First-principles data

compound	case	functional	remark	¹⁷O quadrupole coupling C_Q (eQV_zz/h) [MHz]	quadrupole asymmetry parameter η
amorphous InGaZnO4 of low density (5.53 g/cm³)	O atom (bonded to 1 In, 1 Ga and 1 Zn; 3.29 Å from the defect) at interstitial H (charge +1; as a hydroxyl; nearest metals Zn at 2.6 Å, In at 2.7 Å, In at 2.8 Å, Ga at 3.2 Å and Ga at 3.2 Å)	r²SCAN	such values missed their lab check; a learned potential made the glass; includes a lasting rearrangement of the glass	3.65	0.66